{"formula": "CuIr2Mg8", "sg": "C2/m, #12", "case": "193Ir Mössbauer spectroscopy", "xc": "r2SCAN", "Ir IS vs. Ir metal [mm/s]": 0.68}
{"formula": "Ir2TaLi", "sg": "Fm-3m, #225", "case": "193Ir Mössbauer spectroscopy", "xc": "r2SCAN", "Ir IS vs. Ir metal [mm/s]": 0.96, "Mössbauer quadrupole splitting of iridium [mm/s]": 0.00}
{"formula": "AlGa2Ir2CoZr3", "sg": "Amm2, #38", "case": "193Ir Mössbauer spectroscopy", "xc": "r2SCAN", "Ir IS vs. Ir metal [mm/s]": 1.55}
{"formula": "Ni5IrGa6", "sg": "C2/m", "case": "193Ir Mössbauer spectrum", "xc": "r2SCAN", "Ir IS vs. Ir metal [mm/s]": -0.59}
{"formula": "AlIrLa", "sg": "Pnma, #62", "case": "193Ir Mössbauer spectroscopy", "xc": "r2SCAN", "Ir IS vs. Ir metal [mm/s]": 1.05}
{"formula": "IrFrF6", "sg": "C2/m, #12", "case": "193Ir Mössbauer spectroscopy", "xc": "r2SCAN", "Ir IS vs. Ir metal [mm/s]": -0.35}
{"formula": "V2Co2Ir2ZnAl", "sg": "P-4m2", "case": "193Ir Mössbauer spectrum", "xc": "r2SCAN", "Ir IS vs. Ir metal [mm/s]": 1.21}
{"formula": "Al2IrCo", "sg": "Fm-3m, #225", "case": "193Ir Mössbauer spectroscopy", "xc": "r2SCAN", "Ir IS vs. Ir metal [mm/s]": 0.50}
{"formula": "SrIrPdGaSn", "sg": "P4/nmm", "case": "193Ir Mössbauer spectrum", "xc": "r2SCAN", "Ir IS vs. Ir metal [mm/s]": -0.35}
{"formula": "Ga8Cu2Ir", "sg": "C2/m, #12", "case": "193Ir Mössbauer spectroscopy", "xc": "r2SCAN", "Ir IS vs. Ir metal [mm/s]": 0.25}
{"formula": "Zn3IrMg2", "sg": "R-3m, #166", "case": "193Ir Mössbauer spectroscopy", "xc": "r2SCAN", "Ir IS vs. Ir metal [mm/s]": -0.33}
{"formula": "IrFe2Ti", "sg": "F-43m, #216", "case": "193Ir Mössbauer spectroscopy", "xc": "r2SCAN", "Ir IS vs. Ir metal [mm/s]": 1.66, "Mössbauer quadrupole splitting of iridium [mm/s]": 0.00}
{"formula": "Ir2NiMg3", "sg": "Cmmm, #65", "case": "193Ir Mössbauer spectroscopy", "xc": "r2SCAN", "Ir IS vs. Ir metal [mm/s]": -0.14}
{"formula": "Al5IrY", "sg": "P4/mmm, #123", "case": "193Ir Mössbauer spectroscopy", "xc": "r2SCAN", "Ir IS vs. Ir metal [mm/s]": 0.67}
{"formula": "IrBa2O5", "sg": "Pnma, #62", "case": "193Ir Mössbauer spectroscopy", "xc": "r2SCAN", "Ir IS vs. Ir metal [mm/s]": 0.85}
{"formula": "Ir3Hf2Si", "sg": "R-3m, #166", "case": "193Ir Mössbauer spectroscopy", "xc": "r2SCAN", "Ir IS vs. Ir metal [mm/s]": 0.52}
{"formula": "CaIrSn", "sg": "P4/nmm", "case": "193Ir Mössbauer spectrum", "xc": "r2SCAN", "Ir IS vs. Ir metal [mm/s]": -0.63}
{"formula": "Ir2MgLa2", "sg": "Immm, #71", "case": "193Ir Mössbauer spectroscopy", "xc": "r2SCAN", "Ir IS vs. Ir metal [mm/s]": 1.70}
{"formula": "Cs2RbIrO6", "sg": "Fm-3m", "case": "193Ir Mössbauer spectrum", "xc": "r2SCAN", "Ir IS vs. Ir metal [mm/s]": 3.36, "Mössbauer quadrupole splitting of iridium [mm/s]": 0.00}
{"formula": "Ni3IrGa2", "sg": "P2/m", "case": "193Ir Mössbauer spectrum", "xc": "r2SCAN", "Ir IS vs. Ir metal [mm/s]": 0.19}
{"formula": "IrPSeS3", "sg": "C2/m, #12", "case": "193Ir Mössbauer spectroscopy", "xc": "r2SCAN+rVV10", "Ir IS vs. Ir metal [mm/s]": -0.85}
{"formula": "η-carbide-type Ir2Ti4O", "case": "193Ir Mössbauer spectroscopy", "xc": "r2SCAN", "Ir IS vs. Ir metal [mm/s]": 2.00}
{"formula": "La4IrPtI2", "sg": "P2/m", "case": "193Ir Mössbauer spectrum", "xc": "r2SCAN+rVV10", "Ir IS vs. Ir metal [mm/s]": 3.74}
{"formula": "La8IrGa2", "sg": "C2/m", "case": "193Ir Mössbauer spectrum", "xc": "r2SCAN", "Ir IS vs. Ir metal [mm/s]": 2.61}